Task: estimate the DFT (PBEsol) result for Ni4Ag in I4/m.
Answer: density of states within about 0.2 eV of the Fermi level 1.583 states/eV per atom, spin polarisation near the Fermi level -76.10 % and largest spin moment on one atom 0.554 μB